Calculated properties

A neutral Zn monovacancy (V_Zn) in zinc-blende ZnPo (32-atom cell) was studied in HSE, where its calculated largest gap near EF equals 0.665 eV and its calculated electronic gap between occupied and empty levels equals 0.000 eV.
Within BEEF-vdW, substitutional I on the Cl site (I_Cl) in Tl2InTiCl6 (space group R-3, no. 148) (1 in 18) is found to have a calculated largest gap near EF of 1.335 eV and a calculated electronic gap between occupied and empty levels of 0.230 eV.